| Crystal | Case | Theory | Remark | Reactive adsorption energy from the gas (negative if exothermic) [eV] |
|---|---|---|---|---|
| Ta(NtBu)(NEt2)3 adsorbed on bare monoclinic ZrO2(-111) | coverage 0.56 per nm², reacted: split into TaC12H29N3 (on O and Zr) and C4H10N (on Zr), 1 Ta-N bond opened | RPBE-D3//r2SCAN+rVV10 | not checked against measurements; other products may be lower | -2.43 |
| Br2(ads) on clean Rh(111) | coverage 1.01 per nm², reacted: split into 2 × Br (on Rh), 1 Br-Br bond opened | RPBE | the same calculation in r2SCAN+rVV10 missed its lab check | -3.31 |
| trisilylamine adsorbed on bare θ-TaN(0001), ending in Ta | coverage 1.12 per nm², reacted: split into Si3NH7 (on Ta) and 2 × H (on Ta), 2 Si-H bonds opened | r2SCAN+rVV10 | this method missed its lab check; the surface is metastable, as it has a lower form; other products may be lower | -9.82 |
| O3 on the α-cristobalite SiO2(101) facet with 4.9 Si–CH3 moieties per nm² | coverage 0.61 per nm², reacted: CH3O3 (with CH3 from the surface, on Si) | r2SCAN+rVV10 | not checked against measurements; other products may be lower | -2.92 |
| AlHMe2 adsorbed on Ru(0001), with a quarter layer of O in hcp hollows (2×2) | coverage 0.99 per nm², reacted: split into AlCH4 (on O and Ru) and CH3 (on Ru), 1 Al-C bond opened | vdW-DF2 | not checked against measurements; counts from the monomer, though the vapour can be largely dimers; other products may be lower | -1.61 |
| MoF6 adsorption on clean P4_2/mnm SnO2(110) | coverage 0.78 per nm², reacted: split into MoF5 (on O and Sn) and F (on Sn), 1 Mo-F bond opened | HSE06-D3//r2SCAN+rVV10 | not checked against measurements; depends on the slab's thickness; other products may be lower | -2.47 |
| Si2H6(ads) on clean Cu(111) | coverage 1.14 per nm², reacted: split into 2 × SiH3 (on Cu), 1 Si-Si bond opened | vdW-DF2 | the same calculation in r2SCAN+rVV10 missed its lab check; other products may be lower | -0.14 |
| AlMe2Cl adsorbed on bare Si0.5Ge0.5(100), with buckled dimers (p(2×2)) | coverage 0.82 per nm², reacted: split into AlCH3Cl (on Ge and Si) and CH3 (on Si), 1 Al-C bond opened | ωB97M-V//r2SCAN+rVV10 | the same calculation in r2SCAN+rVV10 missed its lab check; one random arrangement of the alloy; counts from the monomer, though the vapour can be largely dimers; other products may be lower | -2.60 |
| RuO4 adsorbed on the clean InP(110) surface | coverage 0.68 per nm², reacted: split into RuO3 (on In and P) and O (on In and P), 1 Ru-O bond opened | HSE06-D3//r2SCAN+rVV10 | the same calculation in r2SCAN+rVV10 missed its lab check; other products may be lower | -5.72 |
| Hf(NEt2)4 adsorbed on hydroxylated anatase TiO2(001), with 4.7 terminal OH per nm² | coverage 0.39 per nm², reacted: HfC16H41N4 (with H from the surface, unbound) | RPBE-D3//r2SCAN+rVV10 | not checked against measurements; the real surface's reconstruction is left out; other products may be lower | -2.26 |
| MoO2Cl2 on the bare In2O3(111) surface, bixbyite structure | coverage 0.56 per nm², reacted: split into MoO2Cl (on In and O) and Cl (on In), 1 Mo-Cl bond opened | rev-vdW-DF2//r2SCAN+rVV10 | not checked against measurements; other products may be lower | -2.91 |
| WCl6 adsorbed on amorphous HfO2 with 6.7 OH per nm² | coverage 0.84 per nm², reacted: split into WCl5 (on Hf and O) and Cl (on Hf), 1 W-Cl bond opened | RPBE-D3//r2SCAN+rVV10 | not checked against measurements; one small patch, and a learned potential made the glass; other products may be lower | -2.54 |
| SiH2I2 adsorbed on bare W(110) | coverage 0.88 per nm², reacted: split into SiH2 (on W) and 2 × I (on W), 2 I-Si bonds opened | rev-vdW-DF2 | the same calculation in r2SCAN+rVV10 missed its lab check; other products may be lower | -5.56 |
| SiH4 on O-precovered Mo(110) (half monolayer, threefold hollows, 2×1 periodicity) | coverage 0.89 per nm², reacted: split into SiH3 (on O) and H (on Mo), 1 Si-H bond opened | vdW-DF2 | not checked against measurements; other products may be lower | -0.87 |
| CF3COOH adsorbed on bare α-Al2O3(0001) | coverage 0.73 per nm², reacted: split into C2O2F3 (on Al) and H (on O), 1 O-H bond opened | ωB97M-V//r2SCAN+rVV10 | not checked against measurements; other products may be lower | -2.53 |
| SiMe3(NMe2) adsorbed on bare GaN(10-10) | coverage 1.01 per nm², reacted: split into SiC4H12N (on Ga and N) and CH3 (on Ga), 1 Si-C bond opened | r2SCAN+rVV10 | not checked against measurements; other products may be lower | -3.62 |
| H2S on the bare Si(111) (2×2) adatom–rest-atom surface | coverage 0.65 per nm², reacted: split into SH (on Si) and H (on Si), 1 S-H bond opened | ωB97M-V//r2SCAN+rVV10 | the same calculation in r2SCAN+rVV10 missed its lab check; other products may be lower | -2.50 |
| HF on AlN(0001) with the top Al atoms 75% NH2- and 25% NH3-covered | coverage 1.00 per nm², reacted: split into F (on Al) and H (on N), 1 F-H bond opened | RPBE-D3//r2SCAN+rVV10 | not checked against measurements; the slab has an unscreened polarization field; other products may be lower | -1.54 |
| HF adsorbed on the clean TiN(100) surface | coverage 0.86 per nm², reacted: split into F (on Ti) and H (on Ti), 1 F-H bond opened | RPBE | the same calculation in r2SCAN+rVV10 missed its lab check | -1.05 |
| trisilylamine adsorbed on bare Ir(111) | coverage 0.98 per nm², reacted: split into Si3NH3 (on Ir) and 6 × H (on Ir), 6 Si-H bonds opened | r2SCAN+rVV10 | this method missed its lab check | -7.81 |
| adsorbed Si2H6 on a bare β-Ga2O3 (010) surface | coverage 0.73 per nm², reacted: split into Si2H5 (on O) and H (on Ga), 1 Si-H bond opened | ωB97M-V//r2SCAN+rVV10 | not checked against measurements; the surface is metastable, as it has a lower form; other products may be lower | -2.77 |
| Sn(NMe2)4 adsorbed on bare C54-TiSi2(001) | coverage 0.64 per nm², reacted: split into SnC2H6N (on Si and Ti), 2 × C2H6N (on Ti) and C2H6N (on Si), 3 Sn-N bonds opened | rev-vdW-DF2 | not checked against measurements; the thin slab distorts; the surface is metastable, as it has a lower form; other products may be lower | -4.88 |
| InMe3 adsorbed on bare Al(111) | coverage 0.91 per nm², reacted: split into InC2H6 (on Al) and CH3 (on Al), 1 In-C bond opened | vdW-DF2 | the same calculation in r2SCAN+rVV10 missed its lab check; other products may be lower | -1.02 |
| SiCl4 adsorbed on the clean GaAs(110) surface | coverage 0.74 per nm², reacted: split into SiCl3 (on As) and Cl (on Ga), 1 Si-Cl bond opened | rev-vdW-DF2//r2SCAN+rVV10 | the same calculation in r2SCAN+rVV10 missed its lab check; other products may be lower | -1.07 |